DFT results

Formula & Symmetry & Case & Functional & Remark & Result \\
\hline
C & Fd-3m & S on C's site, charge +1, spin 1/2, about C3v symmetry, nucleus: S with 4 C at 1.69 to 1.82 Å, part of the defect and with the most spin & DD-PBE0 on HSE06 geometries & - & quadrupole coupling eQVzz/h of ³³S 18.3 MHz; net spin on the atom (in its Voronoi cell) 0.365 electrons \\
amorphous SiO₂ with 4.1 × 10¹⁴ OH groups/cm² & - & reaction O-H* + Si3H8 → O-SiH2(SiH3)* + SiH4 (first ligand exchange), cell area 1.45 nm² & RPBE//r²SCAN+rVV10 & not checked against measurements; one patch of a glass that a learned potential made & adsorption energy before reaction (negative if bound) 0.44 eV; reaction energy (from the separated reactants to the separated products) -0.51 eV; reaction energy (from the separated reactants to the adsorbed products, before desorption) -0.35 eV; desorption energy of the gaseous product -0.16 eV \\
Ta(110) with 0.8×10¹⁴ F/cm² on its terrace & - & etch step *Ta + *F → TaF(g) (the Ta is an adatom, and takes F from the terrace), 1.23 nm² supercell & rev-vdW-DF2//r²SCAN+rVV10 & not checked against measurements; its electronic state is in doubt & reaction energy (to the separated products) 6.03 eV; reaction energy (to the adsorbed products, before desorption) 0.03 eV; desorption energy of the gaseous product 6.00 eV \\
rhenium & P6₃/mmc & interstitial fluorine (Fᵢ) diffusion, at the highest-energy saddle point for 3D diffusion, F coordinated by 4 Re & r2SCAN & rough, from a coarse k-mesh & relaxation volume 13.0 Å³ \\
Ru & P63/mmc & Mn-Mn pair (Mn on Ru's site), 96-site supercell, 4.69 Å apart, on lattice sites 4.69 Å apart, sharing 2 host neighbours, antiparallel moments & r2SCAN & the functionals find different magnetic states; this functional magnetizes the host in some of these cells, perhaps spuriously & magnetic moment of Mn (the lower of its 2 distinct values) 3.21 μB; magnetic moment of Mn (the higher of its 2 distinct values) 3.23 μB \\
clean β-Si₃N₄(0001) slab & - & O atom (in OH; bonded to H, and to Si of the surface; donating an H bond to N) of reacted HCOOH (split into OH (on Si) and CHO (on N and Si)), θ = 0.67 nm⁻² & PBEsol ΔSCF on r²SCAN+rVV10 geometries & its lab check passed, but had no case like this; the surface is metastable, as it has a lower form; other products may be lower & core-level O 1s binding energy (from the vacuum level of the adsorbate-free surface, calibrated to one measured line) 537.51 eV \\
a regular Si-Si bond with added 2 H near the interface of SiO2 on relaxed Si0.5Ge0.5(001) & - & 0.7 Å into the Si0.5Ge0.5 from interface 2 & r2SCAN & one site in one model; not checked against measurements & passivation reaction energy (negative if exothermic) exchanging atoms with H2 molecules (Fermi level at mid-gap of Si0.5Ge0.5) -0.09 eV \\
hydrogen interstitial (H_i) in a-In-Ga-Zn-O with In:Ga:Zn = 1:1:4 & - & model 2 (156 atoms/cell), Fermi level at EC, reservoir ½H₂ & HSE06 (relaxed in HSE06) & a learned potential made the glass; the activation energy is too high, to judge by measurements & lowest formation energy plus long-range migration barrier (charge +1) 0.04 eV \\